Relaxed structures from a DFT study of an O vacancy holding one H in amorphous In-Nb oxide (In:Nb = 5:1)

They can include metastable forms and reference structures, such as a clean host or a free molecule. Learned potentials proposed many of the starting structures, and made any amorphous part.

A periodic cell (HIn50Nb10O99, charge -1), relaxed in HSE06:
160
Lattice="12.8415 0 0 0 12.8415 0 0 0 12.8415" pbc="T T T"
In 3.93 6.09 0.068
O 5.876 1.649 0.261
O 7.134 8.877 0.334
O 5.356 4.632 0.675
O 4.248 8.021 0.682
O 12.325 5.269 0.834
O 8.322 5.909 0.786
O 2.812 2.635 0.93
In 1.429 4.242 0.875
In 9.367 4.077 1.004
In 9.752 12.418 1.024
O 12.675 1.347 1.058
In 0.43 11.641 1.073
O 7.533 12.322 1.129
O 12.528 9.551 1.222
O 2.276 6.061 1.315
O 9.774 10.308 1.301
O 2.393 12.488 1.353
In 1.312 7.961 1.527
In 7.63 10.252 1.813
In 3.718 10.96 1.982
In 6.721 1.429 2.091
O 7.703 3.39 2.17
O 10.287 7 2.293
In 3.408 1.312 2.373
O 6.403 6.649 2.533
O 5.042 12.8 2.485
O 10.034 0.817 2.635
Nb 8.354 6.856 2.588
In 11.146 8.877 2.607
O 5.573 10.018 2.596
In 11.656 2.2 2.653
O 0.494 3.691 2.746
In 4.821 8.031 2.684
O 2.665 9.168 2.664
O 10.473 3.916 2.753
In 5.758 4.652 2.76
In 11.915 5.599 2.873
O 5.004 2.706 2.986
O 12.627 11.795 3.025
O 12.807 7.492 3.07
O 8.223 8.652 3.134
O 4.079 6.065 3.487
O 7.887 11.41 3.668
O 8.6 5.67 3.904
O 7.271 1.397 4.079
In 8.566 3.567 4.085
In 5.758 11.573 4.117
O 3.506 11.323 4.189
O 12.708 1.387 4.258
O 2.9 1.532 4.382
O 10.532 9.606 4.39
In 9.07 0.412 4.479
In 1.342 2.985 4.472
O 6.587 4.066 4.814
O 4.463 8.418 4.792
In 2.471 9.599 4.838
Nb 12.573 12.356 4.752
O 12.239 4.96 4.936
In 5.478 2.196 4.953
In 8.534 9.991 5.031
O 2.64 4.627 5.126
Nb 3.564 6.364 5.248
O 9.653 2.367 5.287
O 0.47 10.347 5.31
O 10.897 12.323 5.466
O 2.221 7.619 5.636
O 7.616 7.833 5.631
O 5.268 0.18 5.672
O 6.33 10.201 5.75
In 3.134 12.706 5.793
O 5.396 6.437 5.947
In 11.665 9.04 5.962
O 10.351 6.909 6.052
O 8.36 12.228 6.144
O 1.023 12.75 6.13
Nb 5.792 8.424 6.263
O 1.444 2.807 6.545
O 4.651 3.263 6.593
Nb 11.885 5.638 6.563
In 6.527 4.81 6.79
O 2.837 10.73 6.801
O 12.626 7.456 6.886
O 9.417 9.431 6.898
H 12.238 1.543 6.978
Nb 8.9 7.585 7.031
Nb 2.974 3.865 7.063
O 3.232 5.755 7.211
In 6.604 12.415 7.251
In 9.684 2.635 7.444
O 7.617 3.186 7.531
O 10.622 4.611 7.5
O 4.537 8.438 7.591
O 11.81 10.228 7.638
In 0.909 10.838 7.556
In 9.896 12.672 7.601
O 2.83 0.926 7.692
O 0.527 5.175 7.661
O 8.129 5.992 7.838
Nb 0.893 1.348 7.918
In 1.644 7.123 7.875
O 7.065 8.424 7.973
O 5.752 1.082 8.42
O 5.253 11.227 8.448
O 5.598 5.273 8.619
O 8.072 11.593 8.595
O 1.606 9.064 8.745
In 3.604 9.926 8.742
O 0.341 12.559 8.701
O 9.894 7.676 8.82
O 2.86 3.675 8.895
O 0.43 2.56 9.146
In 4.102 0.218 9.223
In 10.655 9.618 9.233
In 6.716 2.642 9.293
In 6.824 10.126 9.282
In 9.855 5.564 9.424
In 6.622 6.849 9.417
O 10.506 11.841 9.459
O 9.64 3.487 9.695
O 2.076 6.212 9.74
In 0.769 4.545 9.768
O 2.769 11.595 9.819
In 3.983 5.172 9.953
O 8.176 1.365 10.093
O 11.8 5.57 10.291
O 6.674 8.585 10.592
O 12.302 9.949 10.616
In 8.685 12.051 10.592
In 12.258 12.14 10.562
O 11.301 1.448 10.739
O 8.205 6.203 10.739
O 3.681 9.024 10.666
O 5.695 3.577 10.785
O 9.37 9.924 10.948
In 1.558 9.118 10.952
Nb 9.505 2.271 11.146
O 6.76 11.393 11.057
O 5.325 6.333 11.224
O 4.123 0.824 11.267
O 0.855 0.528 11.536
O 0.582 3.512 11.814
O 3.129 4.501 11.768
In 8.469 8.118 11.791
In 2.747 12.201 11.88
O 9.233 0.51 12.114
Nb 12.523 1.942 12.139
O 8.358 3.485 12.101
In 6.866 5.001 12.068
In 12.045 6.5 12.102
In 5.239 9.148 12.089
O 10.486 7.813 12.233
In 4.346 2.824 12.31
O 0.883 7.693 12.276
In 11.116 9.787 12.438
O 1.552 10.637 12.408
In 5.951 12.569 12.48
O 10.732 2.799 12.739
O 11.556 11.89 12.66
O 4.505 11.072 12.819

A periodic cell (HIn50Nb10O99, charge +1), relaxed in r2SCAN:
160
Lattice="12.8415 0 0 0 12.8415 0 0 0 12.8415" pbc="T T T"
In 3.867 6.112 0.028
O 10.775 2.549 0.119
O 6.042 1.735 0.186
O 8.13 5.981 0.545
O 7.127 8.776 0.45
O 5.262 4.613 0.655
O 4.16 8.034 0.665
In 1.659 4.114 0.808
O 11.388 5.353 0.775
O 2.897 2.489 0.901
In 9.516 4.29 0.972
In 9.721 12.515 0.959
O 0.022 1.2 1.134
In 0.442 11.69 1.079
O 7.53 12.389 1.099
O 2.1 6.056 1.238
O 12.447 9.604 1.182
O 9.752 7.739 1.293
O 9.719 10.445 1.252
O 2.431 12.489 1.35
In 1.198 8.033 1.488
In 7.569 10.353 1.759
In 3.66 10.892 1.923
In 6.74 1.506 2.074
O 7.731 3.54 2.129
Nb 8.234 7.066 2.332
O 5.077 12.819 2.434
In 3.41 1.261 2.462
In 11.609 2.129 2.503
O 6.355 6.661 2.517
In 10.97 8.949 2.496
O 0.481 3.718 2.563
O 5.512 10.013 2.581
O 10.112 0.688 2.678
In 5.776 4.634 2.715
In 4.745 8.03 2.674
O 2.568 9.121 2.698
O 10.498 3.838 2.814
In 11.959 5.416 2.851
O 12.486 7.399 2.868
O 4.994 2.705 3.057
O 8.09 8.767 3.15
O 0.002 11.714 3.113
O 4.01 6.046 3.431
O 9.005 5.876 3.462
O 7.832 11.482 3.641
O 7.326 1.46 4.047
In 8.666 3.698 4.027
In 5.71 11.597 4.08
O 3.458 11.341 4.158
O 12.576 1.446 4.267
O 10.508 9.584 4.346
O 2.708 1.52 4.396
In 9.091 0.452 4.5
In 1.186 3.059 4.457
O 6.7 4.189 4.747
O 4.392 8.418 4.779
Nb 12.581 12.431 4.753
O 12.391 4.834 4.93
In 2.442 9.617 4.87
In 8.437 9.938 4.882
In 5.636 2.24 5.005
O 2.528 4.628 5.118
O 9.692 2.397 5.224
Nb 3.523 6.37 5.205
O 0.422 10.307 5.478
O 10.904 12.203 5.488
O 2.144 7.603 5.625
O 7.574 7.773 5.565
O 5.249 0.207 5.663
O 6.292 10.195 5.737
In 3.118 12.72 5.769
O 5.367 6.433 5.888
O 10.42 6.928 5.937
In 11.623 8.957 5.936
O 8.371 12.256 6.136
O 0.961 0.007 6.192
Nb 5.748 8.406 6.263
O 4.635 3.291 6.544
O 1.36 2.721 6.565
Nb 11.988 5.612 6.562
In 6.538 4.818 6.745
O 9.348 9.461 6.742
O 2.805 10.804 6.82
Nb 8.894 7.503 6.909
Nb 2.933 3.884 7.018
O 12.624 7.457 7.002
O 3.278 5.747 7.188
In 6.612 12.345 7.215
In 9.778 2.514 7.376
O 7.633 3.127 7.398
In 9.912 11.499 7.351
O 10.693 4.669 7.476
O 0.65 5.118 7.625
O 4.427 8.386 7.55
In 0.826 10.76 7.596
O 8.162 5.936 7.685
O 11.608 10.17 7.781
O 2.906 0.917 7.881
In 1.714 7.128 7.894
Nb 1.083 1.306 7.951
O 7.024 8.361 7.956
O 5.816 1.021 8.417
O 5.3 11.145 8.446
O 8.11 11.413 8.528
O 5.668 5.238 8.605
O 9.899 7.571 8.67
In 3.6 9.915 8.73
O 0.352 12.524 8.667
O 1.581 9.072 8.76
H 10.619 0.576 8.897
O 2.854 3.679 8.868
O 0.541 2.472 9.207
In 6.743 2.677 9.19
O 10.518 12.479 9.179
In 4.272 0.09 9.339
In 6.854 10.027 9.348
In 9.927 5.522 9.386
In 6.683 6.819 9.443
In 10.888 9.127 9.545
O 9.753 3.505 9.769
In 0.849 4.513 9.804
O 2.149 6.216 9.754
In 4.032 5.137 9.931
O 2.81 11.554 9.884
O 8.214 1.452 10.04
O 11.91 5.598 10.207
In 8.636 12.173 10.439
In 12.236 12.187 10.528
O 3.754 8.953 10.636
O 12.459 10.056 10.642
O 5.668 3.547 10.724
O 8.252 6.063 10.659
O 6.883 8.511 10.7
O 11.386 1.496 10.776
O 9.646 10.326 10.783
In 1.639 9.126 11.011
O 6.739 11.438 10.984
Nb 9.542 2.298 11.198
O 5.326 6.318 11.216
O 4.194 0.774 11.337
O 0.925 0.493 11.538
O 10.579 7.98 11.496
O 3.082 4.449 11.766
O 0.496 3.567 11.937
In 2.773 12.164 11.941
O 9.215 0.508 12.027
In 6.825 4.888 12.036
In 11.977 6.503 12.059
In 8.529 7.763 12.078
In 5.299 9.096 12.095
Nb 12.576 1.876 12.22
O 8.451 3.507 12.177
In 4.397 2.777 12.297
O 0.813 7.671 12.258
In 11.024 9.907 12.428
In 5.964 12.6 12.479
O 1.709 10.509 12.604
O 11.595 11.993 12.63
O 4.576 11.03 12.809

A periodic cell (HIn50Nb10O99, charge +1), relaxed in HSE06:
160
Lattice="12.8415 0 0 0 12.8415 0 0 0 12.8415" pbc="T T T"
O 10.78 2.549 0.105
In 3.91 6.066 0.055
O 6.024 1.686 0.2
O 7.131 8.776 0.431
O 8.144 5.964 0.53
O 5.301 4.58 0.661
O 11.386 5.359 0.747
O 4.19 7.988 0.686
In 1.676 4.085 0.794
O 2.931 2.487 0.908
In 9.534 4.274 0.949
In 9.705 12.5 0.949
O 0.012 1.226 1.144
In 0.447 11.676 1.086
O 7.516 12.353 1.14
O 2.113 6.028 1.193
O 12.454 9.608 1.177
O 9.719 10.436 1.248
O 9.743 7.721 1.302
O 2.431 12.469 1.354
In 1.24 8.02 1.473
In 7.579 10.332 1.764
In 3.694 10.913 1.958
In 6.72 1.519 2.076
O 7.734 3.52 2.156
Nb 8.229 7.033 2.297
O 5.05 12.794 2.449
In 3.41 1.252 2.458
In 11.593 2.11 2.527
O 6.358 6.633 2.491
In 11.005 8.9 2.463
O 0.511 3.711 2.574
O 5.535 10.02 2.606
O 10.093 0.679 2.66
In 5.781 4.616 2.727
In 4.78 8.035 2.685
O 2.581 9.133 2.683
O 10.515 3.843 2.779
In 12.001 5.39 2.814
O 12.521 7.363 2.793
O 4.991 2.7 3.075
O 8.046 8.721 3.104
O 0.015 11.749 3.123
O 4.024 6.058 3.446
O 8.99 5.879 3.452
O 7.876 11.43 3.725
O 7.23 1.319 4.033
In 8.686 3.765 4.013
In 5.75 11.625 4.099
O 3.472 11.322 4.181
O 12.557 1.448 4.283
O 10.517 9.477 4.31
O 2.684 1.487 4.371
In 9.056 0.439 4.473
In 1.206 3.04 4.455
O 6.711 4.167 4.763
O 4.417 8.418 4.78
In 8.457 9.805 4.834
Nb 12.568 12.431 4.757
O 12.329 4.874 4.922
In 2.442 9.62 4.866
In 5.647 2.234 5.014
O 2.527 4.645 5.109
O 9.636 2.401 5.153
Nb 3.534 6.388 5.204
O 10.889 12.159 5.441
O 0.41 10.327 5.48
O 2.168 7.621 5.595
O 7.585 7.807 5.584
O 5.223 0.204 5.688
O 6.295 10.207 5.759
In 3.106 12.707 5.761
O 5.365 6.452 5.901
O 10.387 6.96 5.987
In 11.606 8.985 5.951
O 0.945 0.029 6.186
Nb 5.751 8.431 6.267
O 8.397 12.546 6.277
O 4.614 3.3 6.519
Nb 11.959 5.642 6.55
O 1.395 2.723 6.555
O 9.347 9.5 6.71
In 6.515 4.826 6.761
O 2.775 10.812 6.828
Nb 2.932 3.909 6.998
Nb 8.875 7.523 6.957
O 12.63 7.471 6.959
O 3.253 5.771 7.163
In 6.601 12.345 7.233
In 9.766 2.448 7.299
In 9.881 11.524 7.327
O 7.616 3.165 7.427
O 10.691 4.726 7.493
O 4.451 8.44 7.542
O 0.621 5.137 7.604
In 0.811 10.759 7.601
O 8.147 5.96 7.67
O 11.594 10.184 7.78
O 2.892 0.902 7.901
Nb 1.093 1.299 7.936
In 1.685 7.116 7.897
O 7.025 8.367 7.969
O 5.815 1.002 8.453
O 5.287 11.147 8.462
O 8.107 11.379 8.529
O 5.628 5.294 8.602
O 9.88 7.616 8.69
In 3.584 9.924 8.737
O 0.365 12.531 8.665
O 2.864 3.691 8.829
O 1.576 9.063 8.755
H 10.615 0.574 8.892
O 0.55 2.476 9.167
In 6.764 2.641 9.196
O 10.523 12.477 9.155
In 4.264 0.087 9.355
In 9.949 5.549 9.388
In 6.833 10.041 9.363
In 6.661 6.831 9.457
In 10.864 9.176 9.552
O 2.131 6.179 9.736
In 0.808 4.513 9.752
O 9.861 3.581 9.93
In 4.017 5.128 9.937
O 2.818 11.551 9.9
O 8.292 1.481 10.005
O 11.927 5.652 10.206
In 8.648 12.194 10.418
In 12.238 12.205 10.526
O 8.252 6.087 10.644
O 3.731 8.957 10.642
O 12.447 10.078 10.63
O 5.702 3.528 10.716
O 6.843 8.523 10.703
O 11.392 1.459 10.8
O 9.653 10.357 10.797
In 1.625 9.143 11.008
O 6.753 11.487 10.962
Nb 9.564 2.304 11.215
O 5.33 6.289 11.228
O 4.19 0.756 11.347
O 10.565 8.007 11.515
O 0.921 0.496 11.554
O 3.131 4.421 11.771
O 0.511 3.532 11.94
O 9.191 0.499 12.036
In 6.84 4.867 12.023
In 2.772 12.163 11.952
In 11.974 6.533 12.058
In 8.519 7.766 12.068
In 5.269 9.069 12.106
Nb 12.576 1.865 12.234
O 8.428 3.462 12.211
In 4.419 2.754 12.286
O 0.805 7.697 12.259
In 11.029 9.931 12.429
In 5.975 12.56 12.501
O 1.687 10.529 12.575
O 11.607 11.996 12.646
O 4.582 11.007 12.824

A periodic cell (HIn50Nb10O99, charge +1), relaxed in r2SCAN:
160
Lattice="12.8415 0 0 0 12.8415 0 0 0 12.8415" pbc="T T T"
O 10.707 2.593 0.07
O 5.997 1.7 0.213
O 7.131 8.824 0.326
O 5.287 4.643 0.639
O 4.196 8.028 0.65
O 8.324 5.923 0.674
O 12.289 5.239 0.846
O 2.788 2.619 0.943
In 1.409 4.221 0.906
In 9.411 4.097 0.951
In 9.743 12.378 1
In 0.448 11.657 1.061
O 12.767 1.27 1.158
O 12.558 9.517 1.19
O 7.535 12.293 1.152
O 9.766 10.265 1.312
O 2.284 6.024 1.383
O 2.413 12.488 1.377
In 1.352 7.957 1.561
In 7.585 10.259 1.761
In 3.745 10.951 1.978
In 6.704 1.455 2.093
O 7.688 3.439 2.1
O 10.283 6.987 2.205
In 3.369 1.299 2.412
O 6.387 6.644 2.459
Nb 8.341 6.824 2.508
O 5.049 12.805 2.496
O 10.02 0.769 2.592
In 11.169 8.847 2.568
O 5.599 10.01 2.633
In 11.574 2.193 2.654
O 0.428 3.672 2.75
O 10.445 3.96 2.738
In 5.713 4.649 2.721
In 4.799 8.015 2.659
O 2.703 9.149 2.697
In 11.907 5.589 2.916
O 4.963 2.698 2.968
O 8.203 8.645 3.026
O 12.658 11.701 3.025
O 12.815 7.491 3.125
O 4.093 6.03 3.514
O 7.923 11.438 3.795
O 8.589 5.691 3.88
In 8.56 3.566 4.028
O 7.251 1.413 4.077
O 3.501 11.344 4.196
In 5.753 11.6 4.158
O 12.639 1.338 4.269
In 9.05 0.381 4.437
O 2.851 1.542 4.436
O 10.577 9.555 4.356
In 1.258 2.997 4.481
Nb 12.544 12.317 4.724
O 6.566 4.071 4.752
O 4.452 8.4 4.78
In 8.52 9.744 4.814
In 2.508 9.597 4.855
In 5.446 2.213 4.953
O 9.805 2.332 5.04
O 12.228 4.937 4.983
O 2.515 4.674 5.171
Nb 3.584 6.363 5.274
O 0.49 10.335 5.354
O 10.828 12.164 5.406
O 7.655 7.845 5.576
O 5.245 0.212 5.727
O 2.232 7.628 5.699
O 6.341 10.214 5.75
In 3.103 12.719 5.804
In 11.759 8.919 5.877
O 5.45 6.454 5.958
O 10.457 7.057 6.051
O 0.921 12.81 6.19
Nb 5.789 8.45 6.261
O 8.506 0.152 6.472
O 1.298 2.741 6.55
O 4.529 3.241 6.565
In 6.653 4.835 6.695
Nb 12.043 5.656 6.656
O 9.3 9.605 6.793
O 2.805 10.811 6.808
O 12.716 7.482 7.04
Nb 8.934 7.625 7.008
Nb 2.88 3.904 7.062
In 9.709 2.209 7.18
O 3.374 5.746 7.247
In 6.644 12.614 7.322
O 7.725 3.16 7.405
In 9.914 11.657 7.359
O 0.769 5.119 7.636
O 4.484 8.5 7.572
O 11.681 10.205 7.586
In 0.844 10.82 7.555
O 10.751 4.827 7.655
O 8.193 6.03 7.729
O 2.794 0.962 7.87
Nb 0.958 1.335 7.928
In 1.792 7.168 7.931
O 7.038 8.381 7.947
O 5.233 11.335 8.411
O 5.733 1.219 8.495
O 8.041 11.449 8.5
O 5.792 5.08 8.621
In 3.58 10.023 8.724
O 0.276 12.547 8.666
O 9.88 7.758 8.809
O 1.591 9.134 8.765
O 2.835 3.66 8.926
O 0.404 2.528 9.158
In 6.727 2.855 9.196
In 6.699 10.092 9.232
In 4.177 0.246 9.344
H 10.916 3.297 9.414
In 6.675 6.809 9.393
In 10.806 9.495 9.404
O 10.502 11.762 9.406
In 10.03 5.693 9.489
O 2.248 6.265 9.764
O 8.288 1.523 9.913
In 0.953 4.538 9.861
In 4.09 5.097 9.93
O 2.768 11.649 9.865
O 10.186 3.603 9.977
O 12.044 5.734 10.223
In 8.691 11.966 10.477
In 12.238 12.168 10.542
O 6.735 8.566 10.572
O 3.751 9.056 10.614
O 8.276 6.163 10.676
O 12.4 9.974 10.675
O 11.296 1.346 10.806
O 5.681 3.581 10.817
In 1.645 9.118 10.992
O 9.406 9.931 11.02
O 6.733 11.45 10.958
Nb 9.484 2.134 11.218
O 5.36 6.342 11.181
O 4.149 0.83 11.372
O 0.872 0.477 11.578
O 3.063 4.483 11.719
In 8.497 8.074 11.793
O 0.533 3.473 11.852
In 2.775 12.187 11.938
O 8.414 3.504 12.005
O 9.102 0.42 12.063
In 6.857 4.995 12.079
In 12.162 6.506 12.123
O 10.564 7.792 12.056
In 5.266 9.122 12.071
Nb 12.536 1.868 12.239
O 1.043 7.638 12.299
In 4.35 2.831 12.364
In 11.115 9.784 12.471
O 1.648 10.576 12.51
In 5.983 12.594 12.465
O 11.542 11.907 12.663
In 3.841 6.109 12.835
O 4.571 11.058 12.831

A periodic cell (HIn50Nb10O99, charge +1), relaxed in HSE06:
160
Lattice="12.8415 0 0 0 12.8415 0 0 0 12.8415" pbc="T T T"
O 10.712 2.624 0.028
In 3.901 6.057 0.03
O 5.966 1.657 0.24
O 7.134 8.836 0.303
O 5.345 4.613 0.657
O 8.325 5.861 0.715
O 4.231 7.982 0.672
O 12.325 5.234 0.845
In 1.414 4.202 0.927
O 2.825 2.635 0.959
In 9.379 4.036 0.975
In 9.743 12.37 0.999
O 12.773 1.364 1.143
In 0.459 11.625 1.068
O 12.552 9.536 1.199
O 7.539 12.276 1.157
O 2.296 6.008 1.337
O 9.766 10.27 1.298
O 2.418 12.475 1.365
In 1.381 7.935 1.546
In 7.595 10.243 1.756
In 3.751 10.945 1.982
In 6.684 1.441 2.107
O 7.698 3.383 2.146
O 10.287 6.969 2.206
In 3.384 1.288 2.398
O 6.405 6.621 2.484
Nb 8.354 6.796 2.497
O 5.035 12.783 2.492
O 10.048 0.741 2.597
In 11.192 8.807 2.553
O 5.608 10.005 2.628
In 11.588 2.183 2.678
O 10.457 3.933 2.726
In 5.719 4.634 2.747
In 4.834 8.01 2.672
O 2.703 9.151 2.68
O 0.443 3.683 2.792
In 11.914 5.572 2.901
O 4.969 2.689 3.011
O 8.211 8.614 2.998
O 12.721 11.752 3.044
O 12.833 7.462 3.058
O 4.103 6.024 3.519
O 7.927 11.395 3.8
O 8.606 5.687 3.871
In 8.579 3.588 4.047
O 7.208 1.315 4.078
In 5.765 11.599 4.149
O 3.51 11.318 4.199
O 12.624 1.352 4.3
O 10.598 9.523 4.329
In 9.04 0.36 4.42
O 2.821 1.484 4.398
In 1.303 2.962 4.479
Nb 12.554 12.333 4.735
O 6.595 4.055 4.783
O 4.46 8.389 4.775
In 2.501 9.593 4.843
In 8.549 9.705 4.782
In 5.484 2.204 4.98
O 9.753 2.306 5.039
O 12.126 5.015 4.987
O 2.519 4.684 5.162
Nb 3.589 6.378 5.264
O 0.484 10.353 5.366
O 10.844 12.158 5.4
O 7.652 7.878 5.594
O 5.228 0.202 5.726
O 2.243 7.636 5.67
O 6.29 10.219 5.755
In 3.105 12.693 5.788
In 11.729 8.963 5.904
O 5.44 6.465 5.955
O 10.428 7.109 6.098
O 0.929 12.828 6.188
Nb 5.786 8.466 6.263
O 8.479 0.104 6.441
O 1.342 2.735 6.548
O 4.504 3.245 6.543
In 6.621 4.847 6.727
Nb 12.008 5.706 6.654
O 9.305 9.629 6.764
O 2.79 10.813 6.814
Nb 2.88 3.933 7.043
O 12.719 7.508 7.009
Nb 8.909 7.652 7.043
In 9.676 2.182 7.176
O 3.348 5.772 7.216
In 9.898 11.662 7.348
In 6.628 12.565 7.301
O 7.686 3.179 7.434
O 0.735 5.136 7.612
O 4.494 8.521 7.559
O 11.681 10.224 7.603
In 0.845 10.819 7.562
O 10.744 4.909 7.686
O 8.167 6.063 7.718
O 2.811 0.938 7.893
Nb 1.003 1.319 7.92
In 1.773 7.163 7.923
O 7.031 8.406 7.956
O 5.231 11.31 8.421
O 5.757 1.171 8.496
O 8.04 11.448 8.499
O 5.743 5.16 8.623
In 3.576 10.011 8.73
O 0.297 12.551 8.663
O 9.857 7.803 8.826
O 1.59 9.126 8.765
O 2.836 3.689 8.889
O 0.447 2.515 9.126
In 6.75 2.79 9.216
H 10.746 3.306 9.313
In 6.708 10.111 9.254
In 4.199 0.222 9.354
In 6.661 6.831 9.407
In 10.794 9.538 9.411
O 10.496 11.791 9.392
In 10.028 5.73 9.519
O 2.214 6.237 9.746
In 0.908 4.54 9.806
O 8.314 1.493 9.938
In 4.076 5.109 9.933
O 2.794 11.637 9.876
O 10.104 3.628 9.962
O 12.018 5.723 10.266
In 8.69 12.023 10.458
In 12.228 12.198 10.536
O 6.709 8.585 10.575
O 3.731 9.042 10.621
O 8.276 6.209 10.687
O 12.384 10.007 10.671
O 11.304 1.379 10.796
O 5.728 3.569 10.802
O 6.749 11.501 10.944
In 1.634 9.13 10.992
O 9.409 9.97 11.016
Nb 9.506 2.143 11.228
O 5.374 6.327 11.201
O 4.146 0.82 11.368
O 0.86 0.494 11.576
O 3.14 4.464 11.719
O 0.569 3.468 11.839
In 8.5 8.137 11.764
In 2.767 12.196 11.935
O 8.41 3.481 12.017
O 9.139 0.434 12.073
In 6.877 4.99 12.064
In 12.147 6.516 12.149
O 10.557 7.818 12.073
In 5.24 9.092 12.081
Nb 12.549 1.894 12.226
In 4.376 2.817 12.35
O 0.997 7.681 12.303
In 11.124 9.805 12.474
O 1.641 10.591 12.487
In 5.983 12.559 12.489
O 11.563 11.921 12.682
O 4.57 11.036 12.832

A periodic cell (HIn50Nb10O99, charge +1), relaxed in r2SCAN:
160
Lattice="12.8415 0 0 0 12.8415 0 0 0 12.8415" pbc="T T T"
O 4.679 11.059 0.005
O 10.723 2.215 0.247
In 3.866 6.088 0.201
O 6.043 1.731 0.311
O 7.154 8.805 0.409
O 8.296 5.834 0.551
O 5.354 4.654 0.717
O 11.388 5.22 0.764
O 4.262 8.009 0.801
In 9.747 12.732 0.829
In 9.562 4.027 0.86
In 1.575 4.099 0.872
O 9.848 7.927 1.049
O 0.128 1.141 1.141
O 2.959 2.593 1.121
In 0.487 11.709 1.094
O 12.484 9.658 1.213
O 7.598 12.424 1.163
O 2.082 6.037 1.343
O 9.797 10.629 1.312
O 2.538 12.508 1.401
In 1.204 8.023 1.576
In 7.693 10.384 1.739
In 3.776 10.909 1.968
O 7.808 3.478 2.109
Nb 8.488 7.018 2.118
In 6.788 1.486 2.186
In 11.684 2.043 2.518
In 10.984 9.01 2.493
In 3.523 1.266 2.571
O 0.405 3.697 2.621
O 6.637 6.634 2.595
O 5.672 10.057 2.631
O 5.199 12.827 2.585
O 10.126 0.668 2.724
In 5.085 8.024 2.725
O 2.518 9.289 2.653
O 10.468 3.686 2.816
In 5.901 4.633 2.754
O 12.424 7.383 2.848
In 11.753 5.42 2.907
O 8.247 8.76 2.996
O 0.025 11.754 3.125
O 5.132 2.701 3.234
O 9.538 6.066 3.253
O 4.163 6.063 3.361
In 8.754 3.524 4.038
O 7.972 11.501 3.951
O 7.537 1.563 4.132
O 3.596 11.372 4.227
In 5.812 11.586 4.212
O 12.568 1.399 4.34
O 2.698 1.471 4.441
O 10.571 9.475 4.393
In 1.189 3.004 4.466
In 9.201 0.379 4.593
O 6.905 4.337 4.684
O 4.451 8.482 4.742
In 2.483 9.662 4.79
In 8.471 9.676 4.831
Nb 12.622 12.372 4.794
O 2.421 4.686 5.049
O 12.255 4.742 5.005
Nb 3.424 6.372 5.063
In 5.852 2.325 5.206
O 2.081 7.611 5.174
O 0.457 10.314 5.42
O 9.815 2.444 5.478
O 10.917 12.129 5.542
O 7.584 7.756 5.598
O 5.387 0.278 5.795
O 6.354 10.182 5.792
In 3.22 12.723 5.83
O 5.264 6.483 5.889
In 11.757 8.79 5.881
O 10.442 6.844 6.105
O 1.03 0.004 6.198
Nb 5.74 8.424 6.265
O 4.503 3.489 6.43
O 8.652 0.221 6.644
O 1.407 2.689 6.589
In 6.492 4.99 6.624
Nb 11.92 5.456 6.658
O 9.314 9.463 6.745
O 2.793 10.78 6.829
O 12.749 7.288 6.931
O 7.117 2.954 7.028
Nb 2.841 4.028 7.038
O 3.124 5.922 7.142
Nb 8.904 7.503 7.051
In 9.148 2.39 7.42
In 9.954 11.437 7.371
In 6.734 12.597 7.397
O 8.139 5.864 7.635
O 4.491 8.506 7.619
In 0.815 10.705 7.559
O 10.68 4.497 7.671
O 0.643 4.98 7.697
O 11.696 9.948 7.672
O 3.044 0.874 7.913
Nb 1.223 1.257 7.954
O 7.024 8.277 7.989
In 1.61 7.058 8.118
O 5.246 11.294 8.383
O 8.068 11.277 8.421
O 5.668 5.124 8.629
O 0.339 12.508 8.586
O 6.031 1.133 8.816
O 9.813 7.616 8.766
O 1.574 9.051 8.81
In 3.554 9.991 8.774
O 2.93 3.678 8.86
In 6.548 3.099 9.105
O 0.6 2.39 9.214
O 9.071 1.197 9.256
O 8.669 3.564 9.348
In 6.689 10.052 9.262
O 10.573 11.6 9.357
In 4.373 0.146 9.469
In 9.836 5.385 9.503
In 6.564 6.826 9.491
In 10.837 9.277 9.572
In 0.735 4.41 9.87
O 2.069 6.088 9.899
O 2.854 11.634 9.939
In 3.972 5.075 10.093
O 11.87 5.615 10.198
In 8.744 12.016 10.341
In 12.265 12.179 10.464
O 11.346 1.375 10.717
O 8.202 6.198 10.694
O 6.701 8.591 10.655
O 3.685 8.989 10.69
O 12.461 10.056 10.724
Nb 9.502 2.248 10.835
H 10.627 3.693 10.833
O 6.724 11.611 10.826
O 5.592 3.607 10.856
In 1.584 9.126 11.096
O 9.327 10.041 11.089
O 5.271 6.331 11.251
O 10.705 7.991 11.408
O 0.925 0.475 11.532
O 4.201 0.829 11.453
O 8.942 0.618 11.834
In 8.568 8.102 11.844
O 3.055 4.432 11.938
O 8.439 3.394 11.973
O 0.441 3.469 11.975
In 2.82 12.189 12.007
In 6.887 4.921 12.067
In 11.937 6.491 12.106
In 5.246 9.087 12.142
Nb 12.512 1.771 12.232
O 0.808 7.644 12.345
In 4.408 2.792 12.46
In 11.04 9.911 12.493
In 6.079 12.643 12.465
O 1.731 10.555 12.628
O 11.567 12.065 12.596
